Computed values

crystal, symmetry, system, method, remark, result, observed
Sc4RhPt2Zn, R-3m, "(10-10) surface, 5.3 Å film", r2SCAN meta-GGA, -, surface energy γ 1.54 J/m^2, -
Ag2 Al1 Ga1 O4, "I-4, #82", -, r2SCAN meta-GGA, -, directional harmonic mean hole mass ⟨1/mh*⟩⁻¹ 2.651 m0, -
C2 Si1 Ta1, "R3m, #160", "neutral vacant carbon site (Va_{C}) (site 6 of 8), 48-site supercell", r2SCAN meta-GGA, -, mean outward displacement of first-shell atoms from the defect site -0.228 angstrom; displacement d_max of the most displaced host atom 0.254 angstrom, -
stillwellite-type SrBPO5, -, "neutral vacant oxygen site (Va_{O}) (next to 1 B and 1 P), relative to the pure elements, supercell of 24 atoms", r2SCAN meta-GGA, -, energy of formation 5.20 eV, -
CaCu2O3, Pmmn, "(100) surface, 4.1 Å film", r2SCAN meta-GGA, -, ionisation energy 4.80 eV, -
low-temperature triclinic IrTe2, -, -, optB88-vdW, doubtful: it includes the strain energy of another functional's geometry, E_form -0.09 eV per atom, -
S2 Sb1, -, 2D form, HSE06 hybrid DFT, doubtful: the cell's symmetry or starting geometry may have kept it from a lower structure, conduction band minimum below the vacuum level 3.08 eV, -
Pb2CdSTe2, P-3m1, -, PET-MAD-S 1.6 (machine-learned potential), -, E_form -0.54 eV per atom, -
Ni1 Pd2 Sc3(10-10), "P-3m1, #164", film thickness 3.9 Å, r²SCAN+rVV10, -, surface energy γ 1.67 J/m^2, -
Mg9 Si5, "P63/m, #176", "nickel dopant on a magnesium site (Ni_{Mg}) (11-fold site), 1 in every 18 substituted", r2SCAN meta-GGA, -, N(E) within ~0.4 eV of EF 0.237 states/eV per atom, -
CoPt2Al, P4/mmm, "Cd substituting for Al, 1 in 8", SevenNet-l3i5 (machine-learned potential), -, substitutional energy 2.04 eV, -
Nb3 Ti4, "I4/mmm, #139", -, DFT (PBEsol), -, N(E) within ~0.2 eV of EF 1.765 states/eV per atom, -
In2 Ir2 Sr1(1 0 0), "I4/mmm, #139", film thickness 4.5 Å, HSE06 hybrid DFT, -, electron work function 3.72 eV, -
orthorhombic perovskite CaTiO3, -, -, rSCAN, doubtful: it includes the strain energy of another functional's geometry, E_form -3.50 eV per atom, "formation enthalpy = -1660.6 kJ/mol, or -3.4422 eV/atom (298 K)"
Hf2 Rh1 V3, "R-3m, #166", "neutral rhodium-on-vanadium antisite (Rh_{V}), relative to the pure elements, supercell of 24 atoms", HSE06 hybrid DFT, doubtful: it includes the strain energy of another functional's geometry, energy of formation -1.19 eV, -
Ag1 Br4 Cl1 Pb2(1 0 0), "C2/m, #12", film thickness 11.9 Å, PBEsol+D3(BJ), doubtful: it includes the strain energy of another functional's geometry, surface energy γ 0.61 J/m^2, -
Ga1 La1 Ni2, "P63/mmc, #194", -, PET-OMat-S (machine-learned potential), -, E_form -0.52 eV per atom, -
Ag5F4Br, I4/m, "(100) surface, 7.8 Å film", r2SCAN meta-GGA, "doubtful: the cells may differ in a second way, such as a distortion that only some of them made, so their differences needn't come from the stated change", conduction band minimum below the vacuum level 4.86 eV, -
CaMgIn, P31m, "neutral In vacancy (next to 3 Ca and 6 Mg), 27-atom cell", DFT (PBEsol), -, N(E) within ~0.4 eV of EF 0.570 states/eV per atom, -
In2 S5 Se1 Y2, "Cm, #8", -, r²SCAN+D3(BJ), -, directional harmonic mean hole mass ⟨1/mh*⟩⁻¹ 0.846 m0; YInSe3–YInS3 mixing energy (P3m1 endmembers as reference) 15.62 meV/atom, -
Ag1 As1 Fe1 O4, "I-4, #82", -, optB86b-vdW, -, N(E) within ~0.4 eV of EF 0.235 states/eV per atom; spin polarization P close to the Fermi level -95.03 %; maximum site-projected spin moment 3.532 Bohr magnetons, -
Al9 Ni1 Pt5, "R3, #146", -, HSE06 hybrid DFT, -, E_form -1.07 eV per atom, -
G-phase Ti6Co7Al16, -, "molybdenum dopant on a titanium site (Mo_{Ti}), 1 in every 6 substituted", r2SCAN meta-GGA, doubtful: it includes the strain energy of another functional's geometry, substitutional energy 0.27 eV, -
β-ZrSi, "Cmcm, #63", "platinum dopant on a silicon site (Pt_{Si}), 1 in every 12 substituted", HISS, -, N(E) within ~0.4 eV of EF 0.334 states/eV per atom, -